1. amorphous InGaZnO4 of low density (4.75 g/cm³), O atom (bonded to 2 Ga and 1 Zn; 3.89 Å from the defect) at an O vacancy (charge +2; the missing O was bonded to 1 In, 1 Ga and 1 Zn; nearest metals In at 2.3 Å, Zn at 2.4 Å, Ga at 2.7 Å, Zn at 2.9 Å and Zn at 3.5 Å): r²SCAN (remark: not checked against measurements; a learned potential made the glass; includes a lasting rearrangement of the glass; without the cell's charged background, about 0.2 eV higher per unit of positive charge; with the core hole its sign may differ) initial-state O 1s binding-energy shift (relative to its element's mean in the defect-free film) 0.19 eV, initial-state O 1s binding-energy shift (relative to the same atom without the defect) 0.10 eV
2. amorphous phase of In-Ga-Zn-O with 1:1:2 cation stoichiometry, O atom (bonded to 2 In and 2 Zn; 3.90 Å from the defect) at an O vacancy holding one H (charge +1; as H on metal; the missing O was bonded to 3 In and 1 Zn; nearest metals Zn at 1.9 Å, In at 2.2 Å, In at 2.3 Å, In at 2.7 Å and Zn at 3.6 Å): r²SCAN (remark: not checked against measurements; a learned potential made the glass; includes a lasting rearrangement of the glass; without the cell's charged background, about 0.2 eV higher per unit of positive charge; with the core hole its sign may differ) initial-state O 1s binding-energy shift (relative to its element's mean in the defect-free film) -0.22 eV, initial-state O 1s binding-energy shift (relative to the same atom without the defect) -0.21 eV
3. a-Ga-Zn-O (cation ratio Ga:Zn = 1:2), O atom (bonded to 1 Ga and 2 Zn; 3.21 Å from the defect) at an O vacancy (charge +2; the missing O was bonded to 4 Zn; nearest metals Zn at 2.1 Å, Zn at 2.4 Å, Zn at 2.5 Å, Zn at 2.9 Å and Ga at 3.0 Å): r²SCAN (remark: not checked against measurements; a learned potential made the glass; includes a lasting rearrangement of the glass; without the cell's charged background, about 0.2 eV higher per unit of positive charge; with the core hole its sign may differ) initial-state O 1s binding-energy shift (relative to its element's mean in the defect-free film) -0.40 eV, initial-state O 1s binding-energy shift (relative to the same atom without the defect) 0.12 eV
4. amorphous phase of In-Ga-Zn-O with 2:3:1 cation stoichiometry, O atom (bonded to 1 In and 2 Ga; 2.40 Å from the defect) at an O vacancy (charge 0; the missing O was bonded to 1 In and 2 Ga; nearest metals Ga at 1.5 Å, Ga at 1.5 Å, In at 2.3 Å, Ga at 2.7 Å and Ga at 3.5 Å): r²SCAN (remark: not checked against measurements; a learned potential made the glass; with the core hole its sign may differ) initial-state O 1s binding-energy shift (relative to its element's mean in the defect-free film) 0.15 eV, initial-state O 1s binding-energy shift (relative to the same atom without the defect) 0.09 eV
5. amorphous In-Ga-Zn oxide (In:Ga:Zn = 4:2:3), O atom (neighbours In at 2.09 Å (which has 5 O), In at 2.12 Å (5 O), In at 2.20 Å (6 O); H at 2.30 Å; 2.3 Å from the defect) at interstitial H (charge -1; as H on metal; nearest metals Zn at 1.6 Å, In at 1.9 Å, In at 2.4 Å, In at 3.1 Å and In at 3.2 Å): r²SCAN (remark: not checked against measurements; a learned potential made the glass; usually not the lowest form at this charge; includes a lasting rearrangement of the glass; without the cell's charged background, about 0.2 eV higher per unit of positive charge; with the core hole its sign may differ) initial-state O 1s binding-energy shift (relative to its element's mean in the defect-free film) -0.53 eV, initial-state O 1s binding-energy shift (relative to the same atom without the defect) -0.61 eV
6. a-In-Zn-O (cation ratio In:Zn = 2:1), O atom (bonded to 2 In and 1 Zn; 2.04 Å from the defect) at an O vacancy holding two H (charge +2; as one H on metal and a hydroxyl; the missing O was bonded to 4 In; nearest metals In at 2.1 Å, In at 2.2 Å, In at 2.7 Å, In at 3.1 Å and In at 3.5 Å): r²SCAN (remark: not checked against measurements; a learned potential made the glass; without the cell's charged background, about 0.2 eV higher per unit of positive charge; with the core hole its sign may differ) initial-state O 1s binding-energy shift (relative to its element's mean in the defect-free film) 0.03 eV, initial-state O 1s binding-energy shift (relative to the same atom without the defect) 0.49 eV
7. amorphous In-Ga-Zn oxide (In:Ga:Zn = 3:1:2), O atom (bonded to 2 In and 2 Ga; to 2 In and 1 Ga without the defect; 2.67 Å from the defect) at interstitial H (charge -1; as a hydroxyl; nearest metals Ga at 2.4 Å, In at 2.6 Å, Zn at 2.7 Å, In at 2.7 Å and In at 2.9 Å): r²SCAN (remark: not checked against measurements; a learned potential made the glass; metals trap two of the electrons, and in HSE06 such forms are almost never as stable as charge +1; includes a lasting rearrangement of the glass; without the cell's charged background, about 0.2 eV higher per unit of positive charge; with the core hole its sign may differ) initial-state O 1s binding-energy shift (relative to its element's mean in the defect-free film) -0.22 eV, initial-state O 1s binding-energy shift (relative to the same atom without the defect) 0.10 eV
8. amorphous phase of In-Ga-Zn-O with 1:3:2 cation stoichiometry, O atom (bonded to 1 In and 2 Ga; to 1 In, 2 Ga and 1 Zn without the defect; 3.78 Å from the defect) at an O vacancy holding one H (charge -1; as H on metal; the missing O was bonded to 2 Ga and 1 Zn; nearest metals Zn at 1.2 Å, Ga at 1.8 Å, Ga at 2.2 Å, Zn at 3.1 Å and Zn at 3.6 Å): r²SCAN (remark: not checked against measurements; a learned potential made the glass; metals trap two of the electrons, and in HSE06 such forms are almost never as stable as charge +1; includes a lasting rearrangement of the glass; without the cell's charged background, about 0.2 eV higher per unit of positive charge; with the core hole its sign may differ) initial-state O 1s binding-energy shift (relative to its element's mean in the defect-free film) -0.59 eV, initial-state O 1s binding-energy shift (relative to the same atom without the defect) -0.32 eV
9. amorphous In-Zn oxide (In:Zn = 1:3), O atom (bonded to 1 In and 3 Zn; 3.37 Å from the defect) at interstitial H (charge +1; as a hydroxyl; nearest metals Zn at 2.4 Å, Zn at 2.5 Å, Zn at 2.5 Å, Zn at 2.5 Å and In at 2.6 Å): r²SCAN (remark: not checked against measurements; a learned potential made the glass; without the cell's charged background, about 0.2 eV higher per unit of positive charge; with the core hole its sign may differ) initial-state O 1s binding-energy shift (relative to its element's mean in the defect-free film) 0.15 eV, initial-state O 1s binding-energy shift (relative to the same atom without the defect) 0.01 eV
10. amorphous phase of In-Ga-Zn-O with 1:4:1 cation stoichiometry, O atom (bonded to 1 In and 2 Ga; 3.01 Å from the defect) at an O vacancy (charge 0; the missing O was bonded to 1 In and 2 Ga; nearest metals Ga at 1.3 Å, Ga at 1.7 Å, In at 2.5 Å, Ga at 3.1 Å and Ga at 3.4 Å): r²SCAN (remark: not checked against measurements; a learned potential made the glass; with the core hole its sign may differ) initial-state O 1s binding-energy shift (relative to its element's mean in the defect-free film) -0.30 eV, initial-state O 1s binding-energy shift (relative to the same atom without the defect) 0.15 eV
11. amorphous phase of In-Ga-Zn-O with 10:1:1 cation stoichiometry, O atom (bonded to 4 In; 3.85 Å from the defect) at interstitial H (charge -1; as a hydroxyl; nearest metals In at 2.6 Å, Ga at 2.7 Å, In at 2.7 Å, In at 3.1 Å and Zn at 3.2 Å): r²SCAN (remark: not checked against measurements; a learned potential made the glass; metals trap two of the electrons, and in HSE06 such forms are almost never as stable as charge +1; includes a lasting rearrangement of the glass; without the cell's charged background, about 0.2 eV higher per unit of positive charge; with the core hole its sign may differ) initial-state O 1s binding-energy shift (relative to its element's mean in the defect-free film) 0.01 eV, initial-state O 1s binding-energy shift (relative to the same atom without the defect) -0.17 eV